Relaxed structures from a DFT study of Li on Al's site in Ga3AlP4 (P-43m)

They can include metastable forms and reference structures, such as a clean host or a free molecule. Learned potentials proposed many of the starting structures, and made any amorphous part.

A periodic cell (Al5Ga18LiP24, charge -2), relaxed in r2SCAN:
48
Lattice="-5.4595 -5.4595 5.4595 -5.4595 5.4595 5.4595 -5.4595 0 -10.9189" pbc="T T T"
P -6.816 1.354 -6.84
Li -10.922 -5.454 -5.454
Al -5.457 0.01 -5.475
Ga -8.21 2.735 -5.516
Ga -8.216 -2.747 -5.423
P -9.56 -4.094 -4.097
P -6.816 -1.347 -4.099
P -9.56 1.371 -4.096
Ga -10.886 -2.747 -2.757
Ga -5.458 -2.71 -2.72
Ga -8.197 0.011 -2.736
Ga -2.707 0.045 -2.713
Ga -10.975 2.736 -2.743
P -6.82 -4.086 -1.354
P -4.082 -1.361 -1.36
P -9.565 -1.345 -1.357
P -12.298 1.355 -1.352
P -6.821 1.376 -1.369
P -9.558 4.095 -1.374
Ga -8.19 -2.708 -0.002
Al -10.936 0.008 0.008
Al -5.447 0.01 -0.008
Ga -8.191 2.748 -0.001
P -9.559 -4.085 1.352
P -12.3 -1.364 1.359
P -6.815 -1.345 1.355
P -9.561 1.375 1.366
P -4.08 1.353 1.351
P -6.822 4.094 1.371
Ga -10.923 -2.71 2.718
Ga -2.707 -0.056 2.705
Ga -13.673 0.046 2.708
Ga -8.185 0.011 2.733
Ga -5.404 2.736 2.74
Ga -5.494 -2.747 2.753
P -6.82 -4.095 4.093
P -4.101 -1.364 4.101
P -9.564 -1.348 4.097
P -6.82 1.372 4.093
P -4.111 4.094 4.105
Ga -8.163 -2.748 5.419
Al -10.923 0.01 5.474
Al -5.461 -0.005 5.459
Ga -8.171 2.734 5.511
P -6.82 -1.364 6.816
P -9.562 1.354 6.837
P -6.812 4.091 6.813
Ga -8.214 -0.054 8.213

A periodic cell (Al5Ga18LiP24), relaxed in r2SCAN with forces of up to 0.12 eV/Å left:
48
Lattice="-5.4595 -5.4595 5.4595 -5.4595 5.4595 5.4595 -5.4595 0 -10.9189" pbc="T T T"
P -6.819 1.372 -6.83
Ga -8.202 -2.747 -5.454
Al -5.467 -0.001 -5.471
Ga -8.199 2.766 -5.486
Li -10.892 5.38 -5.419
P -9.515 -4.086 -4.056
P -12.258 -1.374 -4.116
P -6.826 -1.36 -4.098
P -9.554 1.39 -4.107
Ga -10.894 -2.741 -2.743
Ga -5.465 -2.729 -2.73
Ga -8.195 0.011 -2.743
Ga -2.742 -0.009 -2.742
Ga -10.922 2.763 -2.745
P -6.814 -4.088 -1.354
P -4.109 -1.362 -1.372
P -9.551 -1.35 -1.36
P -12.283 1.372 -1.369
P -6.823 1.366 -1.368
P -9.548 4.102 -1.364
Ga -8.189 -2.723 -0.002
Al -10.921 0.008 0.004
Al -5.463 0.005 -0.002
Ga -8.193 2.727 -0.006
P -9.563 -4.088 1.353
P -12.279 -1.359 1.371
P -6.825 -1.362 1.368
P -1.448 -1.363 1.419
P -9.555 1.367 1.368
P -4.101 1.371 1.367
P -6.835 4.098 1.354
Ga -5.464 -2.753 2.744
Ga -10.919 -2.725 2.726
Ga -13.641 0.012 2.735
Ga -8.183 0.006 2.739
Ga -2.757 0.003 2.749
Ga -5.459 2.76 2.73
P -6.87 -4.1 4.049
P -9.55 -1.364 4.096
P -4.117 -1.371 4.117
P -6.826 1.388 4.097
Ga -8.172 -2.752 5.456
Al -10.917 -0.003 5.465
Al -5.463 0.024 5.459
Ga -8.193 2.751 5.472
P -9.557 1.361 6.825
Ga -8.165 -0.007 8.165
P -9.505 -1.351 9.489

A periodic cell (Al5Ga18LiP24, atomic moments summing to 1.1 μB), relaxed in r2SCAN with forces of up to 0.14 eV/Å left:
48
Lattice="-5.4595 -5.4595 5.4595 -5.4595 5.4595 5.4595 -5.4595 0 -10.9189" pbc="T T T"
P -6.824 1.356 -6.822
Ga -8.174 -2.727 -5.489
Al -5.453 -0.003 -5.468
Ga -8.202 2.75 -5.497
Li -10.913 5.427 -5.445
P -6.822 -1.361 -4.097
P -9.551 1.383 -4.106
P -9.476 -4.021 -4.025
Ga -10.932 2.749 -2.754
Ga -10.942 -2.73 -2.73
Ga -8.194 0.009 -2.744
Ga -2.736 -0.023 -2.734
Ga -5.463 2.731 -2.73
P -6.824 -4.087 -1.365
P -9.551 -1.358 -1.367
P -4.106 -1.372 -1.364
P -14.986 -1.338 -1.379
P -12.281 1.358 -1.383
P -6.822 1.36 -1.364
P -9.554 4.086 -1.364
Ga -8.192 -2.727 -0.002
Al -10.928 0.003 -0.001
Al -5.458 0 0.002
Ga -8.187 2.726 -0.001
P -9.557 -4.09 1.362
P -12.279 -1.375 1.358
P -6.829 -1.367 1.37
P -1.422 -1.362 1.399
P -9.557 1.361 1.36
P -4.104 1.361 1.373
P -6.822 4.089 1.363
Ga -5.438 -2.741 2.733
Ga -13.641 -0.027 2.732
Ga -8.185 0.01 2.738
Ga -2.741 -0.011 2.735
Ga -10.918 2.729 2.725
Ga -5.433 2.758 2.749
P -6.902 -4.034 4.04
P -9.559 -1.356 4.092
P -4.11 -1.359 4.109
P -6.821 1.383 4.094
Ga -8.206 -2.725 5.475
Al -10.926 -0.001 5.464
Al -5.461 0.018 5.459
Ga -8.183 2.741 5.473
P -6.81 -1.36 6.804
P -9.553 1.353 6.822
Ga -8.185 -0.032 8.183

A periodic cell (Al5Ga18LiP24, charge +2), relaxed in r2SCAN:
48
Lattice="-5.4595 -5.4595 5.4595 -5.4595 5.4595 5.4595 -5.4595 0 -10.9189" pbc="T T T"
P -6.778 -1.317 -9.578
Ga -8.165 -0.033 -8.058
P -6.844 1.412 -6.733
P -9.44 -1.488 -6.584
Al -5.4 0.03 -5.453
Al -10.832 0.029 -5.392
P -10.898 -5.382 -5.339
Ga -8.185 2.822 -5.323
Ga -8.095 -3.006 -5.03
P -12.281 -1.303 -4.033
P -6.716 -1.329 -4.044
P -9.51 1.407 -4.017
Ga -2.796 0.105 -2.791
Ga -5.357 -2.666 -2.679
Ga -8.068 0.063 -2.725
Ga -10.816 2.835 -2.67
Ga -13.616 0.111 -2.61
Ga -11.097 -2.435 -2.407
P -9.448 4.353 -1.506
P -6.727 -4.031 -1.35
P -9.403 -1.314 -1.33
P -4.028 -1.307 -1.301
P -12.204 1.446 -1.299
P -6.764 1.435 -1.323
P -15.088 -1.267 -1.249
Ga -8.168 2.861 -0.065
Ga -8.07 -2.713 0.045
Al -10.809 0.062 0.008
Al -5.439 0.032 0.057
P -9.556 -3.983 1.364
P -12.22 -1.246 1.371
P -4.026 1.336 1.441
P -9.471 1.459 1.366
P -6.793 4.147 1.392
P -6.752 -1.356 1.462
Ga -13.577 0.439 2.427
Ga -8.139 0.059 2.742
Ga -5.395 2.695 2.696
Ga -10.897 -2.63 2.776
Ga -5.375 -2.685 2.871
P -9.468 -1.336 4.145
Li -6.871 4.096 4.078
P -6.767 -4.154 4.186
P -6.77 1.387 4.155
Ga -8.146 -2.732 5.546
Al -10.876 0.024 5.475
Ga -8.236 2.664 5.559
P -9.562 1.377 6.923

A periodic cell (Al5Ga18LiP24, charge +4), relaxed in r2SCAN with forces of up to 0.11 eV/Å left:
48
Lattice="-5.4595 -5.4595 5.4595 -5.4595 5.4595 5.4595 -5.4595 0 -10.9189" pbc="T T T"
P -6.739 -1.269 -9.601
Ga -8.136 0.087 -8.185
P -9.529 -1.302 -6.805
P -6.833 1.419 -6.746
Ga -7.857 -2.394 -5.68
Al -10.871 0.078 -5.401
Al -5.412 0.088 -5.386
Ga -8.206 2.803 -5.355
P -10.826 -5.35 -5.345
P -12.28 -1.296 -4.056
P -6.757 -1.3 -4.002
P -9.506 1.4 -4.04
Ga -2.783 0.074 -2.766
Ga -13.653 0.083 -2.655
Ga -8.142 0.08 -2.681
Ga -10.822 2.803 -2.744
Ga -11.142 -2.398 -2.399
P -12.208 1.42 -1.366
P -6.749 -4.019 -1.29
P -15.076 -1.268 -1.26
P -9.461 -1.3 -1.299
P -4.063 -1.32 -1.317
P -6.786 1.412 -1.312
P -9.551 4.146 -1.297
Ga -8.127 -2.68 0.075
Al -5.447 0.021 0.054
Al -10.84 0.093 0.06
Ga -8.145 2.749 0.061
P -9.529 -3.993 1.4
P -12.22 -1.312 1.377
P -9.489 1.406 1.428
P -4.04 1.389 1.38
P -6.791 4.143 1.407
P -6.776 -1.349 1.451
Ga -5.402 2.692 2.691
Ga -10.874 -2.685 2.812
Ga -5.413 -2.716 2.799
Ga -8.144 0.028 2.779
Ga -10.837 2.75 2.764
Ga -13.338 -0.207 3.048
P -9.482 -1.34 4.148
P -6.788 1.407 4.142
Li -6.825 4.113 4.104
P -6.737 -4.145 4.198
Ga -8.142 -2.712 5.52
Al -10.85 0.015 5.514
Ga -8.236 2.692 5.529
P -9.54 1.396 6.903

A periodic cell (Al5Ga18LiP24, charge -1, atomic moments summing to 0.5 μB), relaxed in r2SCAN with forces of up to 0.12 eV/Å left:
48
Lattice="-5.4595 -5.4595 5.4595 -5.4595 5.4595 5.4595 -5.4595 0 -10.9189" pbc="T T T"
P -6.858 -1.369 -9.497
P -6.823 1.359 -6.831
Ga -8.213 -2.762 -5.46
Al -5.464 -0.002 -5.476
Ga -8.193 2.755 -5.501
P -9.526 -4.109 -4.058
P -6.828 -1.371 -4.107
P -9.55 1.381 -4.111
Ga -10.908 -2.753 -2.755
Ga -8.194 0.007 -2.75
Ga -5.454 -2.72 -2.73
Ga -2.722 0.041 -2.739
Ga -10.925 2.743 -2.736
P -6.812 -4.087 -1.359
P -9.555 -1.358 -1.374
P -4.091 -1.351 -1.379
P -14.979 -1.346 -1.386
P -12.283 1.359 -1.374
P -6.82 1.367 -1.379
P -9.543 4.092 -1.362
Ga -8.19 -2.72 -0.007
Al -10.921 0.004 -0.003
Al -5.455 0.007 -0.008
Ga -8.178 2.733 -0.001
P -9.568 -4.091 1.342
P -4.091 1.369 1.35
P -12.28 -1.362 1.36
P -6.824 -1.352 1.353
P -9.553 1.368 1.359
P -6.821 4.104 1.36
Ga -5.5 -2.758 2.74
Ga -10.914 -2.719 2.717
Ga -13.639 0.011 2.733
Ga -8.182 0.011 2.732
Ga -2.745 -0.01 2.733
Ga -5.426 2.762 2.735
P -6.835 -4.115 4.078
P -9.557 -1.352 4.092
P -4.116 -1.38 4.097
P -6.813 1.385 4.091
Ga -8.167 -2.753 5.41
Li -5.478 5.439 5.443
Al -10.907 0.01 5.467
Al -5.456 0.007 5.451
Ga -8.172 2.759 5.472
P -6.807 -1.376 6.791
P -9.547 1.369 6.83
Ga -8.175 -0.036 8.175

A periodic cell (Al5Ga18LiP24, charge +1, atomic moments summing to 1.6 μB), relaxed in r2SCAN with forces of up to 0.11 eV/Å left:
48
Lattice="-5.4595 -5.4595 5.4595 -5.4595 5.4595 5.4595 -5.4595 0 -10.9189" pbc="T T T"
P -6.812 1.371 -6.83
Ga -8.183 -2.711 -5.47
Al -5.452 0.007 -5.453
Ga -8.175 2.726 -5.437
Li -10.918 5.369 -5.427
P -9.508 -4.04 -4.057
P -6.819 -1.354 -4.096
P -9.547 1.366 -4.094
Ga -10.925 -2.714 -2.735
Ga -5.46 -2.724 -2.737
Ga -8.181 0.003 -2.732
Ga -2.73 0.003 -2.733
Ga -10.875 2.725 -2.711
P -6.824 -4.075 -1.367
P -9.546 -1.352 -1.366
P -4.107 -1.35 -1.372
P -12.288 1.373 -1.362
P -6.824 1.374 -1.367
P -9.547 4.11 -1.357
Ga -8.188 -2.72 -0.003
Al -10.915 0.004 0.002
Al -5.469 0.006 -0.003
Ga -8.19 2.729 -0.002
P -9.553 -4.076 1.36
P -12.276 -1.356 1.366
P -6.831 -1.356 1.364
P -9.556 1.373 1.362
P -4.094 1.374 1.359
P -6.833 4.11 1.352
P -1.483 -1.473 1.474
Ga -10.918 -2.726 2.73
Ga -5.456 -2.721 2.731
Ga -13.643 -0.003 2.729
Ga -8.198 0 2.725
Ga -2.754 0.03 2.748
Ga -5.501 2.73 2.709
P -6.853 -4.059 4.064
P -9.556 -1.358 4.09
P -4.106 -1.359 4.102
P -6.832 1.365 4.088
Al -10.926 0.001 5.447
Ga -8.215 2.721 5.42
Ga -8.188 -2.72 5.459
Al -5.463 0.017 5.46
P -6.821 -1.357 6.817
P -9.571 1.369 6.824
Ga -8.175 0.029 8.17
P -9.468 -1.444 9.46

A periodic cell (Al5Ga18LiP24, charge +3, atomic moments summing to 0.4 μB), relaxed in r2SCAN:
48
Lattice="-5.4595 -5.4595 5.4595 -5.4595 5.4595 5.4595 -5.4595 0 -10.9189" pbc="T T T"
P -6.749 -1.288 -9.593
Ga -8.141 0.046 -8.148
P -6.828 1.414 -6.754
P -9.49 -1.352 -6.743
Ga -8.018 -2.628 -5.422
Al -10.856 0.06 -5.405
Al -5.418 0.061 -5.412
Ga -8.19 2.806 -5.354
P -10.837 -5.353 -5.341
P -12.269 -1.303 -4.051
P -6.742 -1.303 -4.012
P -9.503 1.4 -4.038
Ga -2.785 0.09 -2.777
Ga -8.114 0.074 -2.69
Ga -10.828 2.805 -2.717
Ga -13.628 0.086 -2.639
Ga -11.082 -2.434 -2.429
P -9.52 4.196 -1.354
P -6.732 -4.018 -1.298
P -15.075 -1.268 -1.259
P -9.441 -1.294 -1.3
P -4.047 -1.317 -1.312
P -12.213 1.435 -1.342
P -6.778 1.423 -1.312
Al -10.846 0.083 0.042
Ga -8.153 2.784 0.025
Ga -8.107 -2.686 0.064
Al -5.439 0.028 0.052
P -9.542 -3.988 1.385
P -12.225 -1.293 1.379
P -9.489 1.421 1.409
P -4.03 1.376 1.396
P -6.792 4.144 1.404
P -6.765 -1.348 1.452
Ga -5.397 2.696 2.694
Ga -10.888 -2.662 2.798
Ga -5.394 -2.699 2.817
Ga -13.467 0.018 2.847
Ga -8.143 0.041 2.765
Ga -10.836 2.769 2.771
P -9.475 -1.339 4.142
P -6.781 1.403 4.145
Li -6.829 4.126 4.111
P -6.743 -4.142 4.184
Ga -8.137 -2.715 5.523
Al -10.859 0.012 5.499
Ga -8.232 2.683 5.543
P -9.543 1.383 6.911

A periodic cell (Al11Ga36LiP48, charge -2), relaxed in r2SCAN:
96
Lattice="5.4595 10.9189 5.4595 5.4595 5.4595 -10.9189 -5.4595 10.9189 -5.4595" pbc="T T T"
P 1.362 15.008 -12.305
Ga 2.719 13.646 -10.934
Al -0.002 16.363 -10.937
Ga 2.733 19.107 -10.923
P 4.092 9.537 -9.558
P 1.362 12.271 -9.565
P -1.365 15.006 -9.559
P 4.099 15 -9.562
P 1.359 17.735 -9.562
P 4.098 20.471 -9.554
Ga 5.504 8.161 -8.211
Ga 2.733 10.901 -8.199
Ga -0.01 13.624 -8.191
Ga 5.472 13.645 -8.179
Ga 2.737 16.372 -8.198
Ga -0.002 19.102 -8.19
Ga 5.47 19.103 -8.19
Ga 2.732 21.837 -8.183
Ga 5.405 24.576 -8.21
P 4.096 6.813 -6.835
P 1.362 9.547 -6.826
P 6.822 9.562 -6.817
P -1.375 12.273 -6.825
P 4.095 12.27 -6.822
P 1.363 15.005 -6.84
P 6.843 15.003 -6.825
P 4.105 17.728 -6.824
P 1.365 20.465 -6.823
P 6.824 20.477 -6.829
P 4.096 23.184 -6.804
Ga 2.729 8.165 -5.47
Al -0.018 10.903 -5.462
Ga 2.73 13.643 -5.463
Al 0.011 16.365 -5.461
Al 5.482 16.362 -5.46
Ga 2.746 19.101 -5.456
Ga 8.212 19.073 -5.507
Al 5.461 21.818 -5.469
Ga 2.718 24.545 -5.453
Al 5.459 10.905 -5.45
Ga -2.751 13.621 -5.417
Ga 8.21 13.655 -5.406
P 1.356 6.813 -4.099
P -1.384 9.548 -4.099
P 4.081 9.545 -4.097
P -4.109 12.279 -4.11
P 1.359 12.275 -4.102
P 6.802 12.266 -4.088
P -1.356 15.021 -4.099
P 4.097 15.005 -4.096
P 9.55 15.009 -4.094
P 1.373 17.726 -4.119
P 6.837 17.73 -4.099
P 4.117 20.465 -4.105
Ga -2.759 10.965 -2.76
Ga 2.72 5.442 -2.727
Ga -0.014 8.187 -2.741
Ga 2.722 10.912 -2.723
Ga -0.004 13.647 -2.728
Ga 5.464 13.642 -2.715
Ga 8.206 16.32 -2.747
Ga -2.715 16.381 -2.716
Ga 2.737 16.378 -2.729
Ga 0.056 19.115 -2.71
Ga 5.467 19.085 -2.743
Ga 2.713 21.779 -2.714
P 1.362 4.078 -1.368
P -1.364 6.814 -1.366
P 4.098 6.811 -1.366
P 1.358 9.541 -1.362
P -1.356 12.276 -1.358
P 4.096 12.269 -1.356
P 1.366 15.011 -1.364
P 4.116 17.725 -1.365
P -1.358 17.753 -1.359
P 1.367 20.468 -1.37
P 6.815 15.006 -1.344
Ga 2.71 19.116 -0.055
Al -0.001 5.437 -0.002
Ga 2.741 8.187 0.012
Al 0.001 10.919 0
Al 5.46 10.902 0.02
Ga 2.73 13.644 0.009
Al 0.003 16.386 0.001
Al 5.451 16.359 0.001
Li 0.004 21.81 0.005
P 1.362 6.814 1.361
P 4.096 9.544 1.383
P 1.359 12.273 1.357
P 6.821 12.271 1.375
P 4.091 15.017 1.363
P 1.36 17.756 1.359
Ga 2.716 16.378 2.716
Ga 2.762 10.963 2.761
Ga 5.412 13.614 2.752
P 4.113 12.27 4.112

A periodic cell (Al11Ga36LiP48, atomic moments summing to 1.1 μB), relaxed in r2SCAN:
96
Lattice="5.4595 10.9189 5.4595 5.4595 5.4595 -10.9189 -5.4595 10.9189 -5.4595" pbc="T T T"
P 1.363 15.013 -12.285
Al 0.004 10.918 -10.921
Al 5.459 10.913 -10.917
Ga 2.73 13.653 -10.925
Al -0.007 16.372 -10.924
Ga 2.725 19.111 -10.922
P 4.09 9.546 -9.564
P 1.367 12.286 -9.559
P -1.372 15.01 -9.552
P 4.094 15.014 -9.554
P 1.358 17.741 -9.562
P 4.09 20.48 -9.56
Ga 5.458 8.172 -8.21
Ga 2.731 10.915 -8.197
Ga -0.003 13.646 -8.19
Ga 5.466 13.659 -8.185
Ga 2.73 16.384 -8.192
Ga 5.459 19.116 -8.195
Ga 2.726 21.843 -8.193
Ga 5.443 24.576 -8.195
P 4.091 6.821 -6.827
P 1.365 9.55 -6.832
P 6.823 9.557 -6.831
P -1.367 12.28 -6.827
P 4.096 12.284 -6.831
P 1.366 15.013 -6.832
P 6.83 15.026 -6.827
P 4.096 17.744 -6.827
P 9.57 17.723 -6.803
P 1.359 20.473 -6.829
P 6.82 20.479 -6.83
P 4.087 23.19 -6.811
Al 0 5.457 -5.452
Ga 2.727 8.186 -5.462
Al -0.004 10.914 -5.464
Al 5.449 10.914 -5.465
Ga -2.749 13.631 -5.457
Ga 2.725 13.647 -5.461
Ga 8.195 13.669 -5.454
Al -0.004 16.374 -5.467
Al 5.46 16.379 -5.458
Ga 2.726 19.109 -5.464
Ga 8.205 19.09 -5.51
P 1.361 6.826 -4.09
P -1.366 9.554 -4.097
P 4.087 9.553 -4.093
P -4.055 12.291 -4.056
P 1.358 12.283 -4.1
P 6.812 12.28 -4.101
P -1.37 15.016 -4.095
P 4.088 15.013 -4.1
P 9.522 14.983 -4.051
P 1.358 17.74 -4.105
P 6.829 17.744 -4.106
P 4.096 20.465 -4.104
Ga 2.723 5.455 -2.725
Ga -0.006 8.194 -2.729
Ga 5.458 8.187 -2.734
Ga -2.724 10.935 -2.724
Ga 2.727 10.925 -2.729
Ga 5.452 13.649 -2.732
Ga -0.003 13.652 -2.732
Ga 2.725 16.385 -2.732
Ga 8.186 16.375 -2.737
Ga 0.011 19.133 -2.718
Ga 5.46 19.104 -2.739
Ga 2.72 21.832 -2.729
P 1.356 4.087 -1.365
P -1.363 6.821 -1.363
P 4.091 6.826 -1.363
P 1.366 9.554 -1.365
P 4.092 12.284 -1.361
P 1.361 15.021 -1.368
P 6.813 15.003 -1.361
P 4.11 17.728 -1.37
P -1.366 17.751 -1.368
P 1.406 20.449 -1.384
P -1.348 12.288 -1.347
Ga 2.735 8.199 0.009
Al 0.009 10.919 0.008
Al 5.46 10.919 0.004
Ga 8.182 13.645 0.003
Ga 2.725 13.656 0.002
Al -0.003 16.389 -0.003
Ga 2.728 19.114 -0.02
Li -0.004 21.815 -0.008
P 1.361 6.83 1.361
P 4.093 9.566 1.374
P 1.36 12.289 1.361
P 6.812 12.285 1.373
P 4.091 15.016 1.365
P 1.363 17.749 1.361
Ga 2.725 5.468 2.726
Ga 2.725 16.386 2.723
Ga 2.75 10.976 2.751
Ga 5.413 13.629 2.753

A periodic cell (Al11Ga36LiP48, charge +2), relaxed in r2SCAN:
96
Lattice="5.4595 10.9189 5.4595 5.4595 5.4595 -10.9189 -5.4595 10.9189 -5.4595" pbc="T T T"
Ga 2.744 10.919 -13.617
Ga 0.065 13.706 -13.647
P 1.42 15.195 -12.44
P 4.102 12.286 -12.266
P 4.09 23.201 -12.274
Ga 2.707 13.734 -11.002
P 5.443 5.5 -10.875
Al -0.006 10.936 -10.902
Ga -2.716 13.666 -10.907
Al 0.041 16.36 -10.922
Ga 2.762 19.087 -10.893
Al 5.475 21.846 -10.89
P 4.086 9.554 -9.573
P 1.35 12.333 -9.578
P 6.817 12.283 -9.553
P 4.071 15.03 -9.567
P 6.763 17.802 -9.604
P -1.358 15.021 -9.543
P 1.362 17.751 -9.549
P 4.089 20.494 -9.541
P 6.834 23.209 -9.531
Ga 8.065 16.425 -8.303
Ga -0.018 8.214 -8.156
Ga 2.704 10.961 -8.194
Ga 5.422 13.636 -8.22
Ga -0.022 13.652 -8.158
Ga 2.718 16.381 -8.182
Ga -0.003 19.102 -8.178
Ga 5.442 19.133 -8.164
Ga -2.745 10.976 -8.141
Ga 2.751 21.841 -8.149
Ga 5.269 8.401 -7.961
Li 9.459 14.967 -6.892
P 4.09 6.793 -6.804
P 1.389 9.551 -6.825
P 6.872 9.572 -6.799
P -1.372 12.279 -6.755
P 4.09 12.288 -6.818
P 1.362 15.012 -6.815
P 6.799 15.001 -6.845
P 9.553 17.636 -6.808
P 4.093 17.748 -6.819
P 1.364 20.477 -6.811
P 6.838 20.46 -6.796
P 4.118 23.255 -6.836
Al 0.03 10.901 -5.461
Al 5.436 10.914 -5.455
Al -0.019 16.347 -5.456
Al 5.44 16.371 -5.458
Ga 2.743 19.125 -5.456
Al 0.006 5.466 -5.421
Ga -2.738 8.228 -5.39
Ga 2.708 8.181 -5.411
Ga 8.073 13.547 -5.419
Ga 2.722 13.652 -5.445
Ga 8.173 19.063 -5.42
Ga -2.719 13.346 -5.078
P 9.56 15.035 -4.197
P -1.38 9.621 -4.086
P 4.094 9.553 -4.082
P 1.363 12.296 -4.083
P 4.096 15.015 -4.079
P 1.408 17.705 -4.117
P 6.778 17.744 -4.081
P 4.063 20.499 -4.055
P 1.371 6.789 -4.035
P 6.777 12.248 -4.031
P -1.343 14.997 -4.046
Ga -2.75 11.313 -3.036
Ga -2.717 16.386 -2.756
Ga 8.174 16.409 -2.755
Ga 0.039 19.02 -2.81
Ga 0.072 2.719 -2.654
Ga -0.026 8.21 -2.726
Ga 2.725 10.93 -2.726
Ga 0.052 13.685 -2.675
Ga 5.439 13.666 -2.689
Ga 2.762 16.384 -2.693
Ga 2.724 5.378 -2.639
P 1.361 9.562 -1.369
P -1.351 12.317 -1.378
P 6.839 15.034 -1.369
P 4.094 6.812 -1.348
P 4.093 12.281 -1.34
P 1.405 15.046 -1.323
P 4.081 17.78 -1.323
P 1.245 20.521 -1.308
P 1.434 3.931 -1.172
Al 0.034 5.438 -0.011
Ga 2.709 8.173 -0.018
Al -0.032 10.911 -0.032
Al 5.47 10.925 0.015
Ga 2.767 13.674 0.026
P 4.077 9.547 1.36
P 6.829 12.296 1.372
P 4.128 14.993 1.433

A periodic cell (Al11Ga36LiP48, charge +4), relaxed in r2SCAN:
96
Lattice="5.4595 10.9189 5.4595 5.4595 5.4595 -10.9189 -5.4595 10.9189 -5.4595" pbc="T T T"
P 0.051 16.442 -16.324
P 1.333 15.005 -12.275
Ga 2.747 13.628 -10.898
Al 0.013 16.401 -10.891
Ga 2.72 19.1 -10.87
P 4.07 9.574 -9.585
P 1.351 12.284 -9.568
P -1.37 15.025 -9.57
P 4.082 15.029 -9.552
P 4.09 20.485 -9.555
P 1.358 17.753 -9.536
Ga 8.089 16.419 -8.288
Ga -0.033 8.216 -8.179
Ga 2.698 10.955 -8.171
Ga 0.022 13.68 -8.22
Ga 5.439 13.651 -8.202
Ga 2.727 16.389 -8.178
Ga 5.441 19.129 -8.174
Ga 2.742 21.831 -8.171
Ga 5.491 24.559 -8.233
Ga 5.187 8.47 -7.92
P 4.107 23.234 -6.853
P 4.075 6.805 -6.812
P 1.351 9.565 -6.831
P 6.863 9.574 -6.81
P -1.352 12.265 -6.844
P 4.092 12.297 -6.827
P 1.365 15.018 -6.825
P 6.813 15.017 -6.836
P 9.592 17.652 -6.785
P 4.097 17.752 -6.825
P 1.364 20.484 -6.821
P 6.84 20.456 -6.817
Ga -2.458 13.932 -5.732
Ga 2.739 2.755 -5.491
Al 5.44 10.937 -5.452
Ga 2.736 13.665 -5.459
Al 0.01 16.395 -5.479
Al 5.446 16.387 -5.461
Ga 2.745 19.132 -5.478
Al 5.451 21.839 -5.468
Ga 2.7 8.221 -5.438
Al 0.029 10.941 -5.447
Ga 8.088 13.565 -5.431
Ga 8.17 19.073 -5.431
P 9.598 15.066 -4.201
P 1.353 6.825 -4.109
P -1.355 9.544 -4.127
P 4.098 9.559 -4.096
P 1.385 12.29 -4.102
P -1.349 15.035 -4.055
P 4.1 15.024 -4.096
P 1.416 17.725 -4.125
P 6.783 17.762 -4.09
P 4.058 20.502 -4.077
P 6.795 12.264 -4.044
Ga 2.749 5.495 -2.761
Ga 8.175 16.424 -2.776
Ga 0.028 19.025 -2.831
Ga -2.722 5.442 -2.721
Ga 0.023 8.169 -2.712
Ga 5.459 8.205 -2.722
Ga 2.744 10.929 -2.732
Ga 0.051 13.64 -2.741
Ga 5.442 13.671 -2.715
Ga 2.748 16.37 -2.719
Ga 2.683 21.883 -2.742
Ga -2.44 10.65 -2.44
P 1.334 4.114 -1.39
P -1.369 6.823 -1.371
P 4.093 6.836 -1.367
P 1.369 9.57 -1.378
P 4.096 12.292 -1.363
P 1.364 15.026 -1.37
P 6.842 15.042 -1.401
P -1.372 17.748 -1.373
P 4.067 17.772 -1.354
P -1.338 12.33 -1.339
P 1.258 20.526 -1.32
Al 0.005 5.491 0.005
Ga 2.717 8.191 -0.021
Al 0.017 10.904 0.015
Al 5.458 10.926 -0.013
Ga 2.746 13.67 -0.019
Al -0.006 16.368 -0.006
Al 5.452 16.379 -0.007
Ga 2.686 19.1 0.03
P 6.828 12.302 1.325
P 1.334 12.35 1.332
P 1.355 6.849 1.354
P 4.082 9.558 1.354
P 4.103 14.997 1.381
P 1.364 17.715 1.362
Ga 2.704 5.502 2.704
Ga 5.487 13.612 2.713
Li 4.051 9.529 4.05
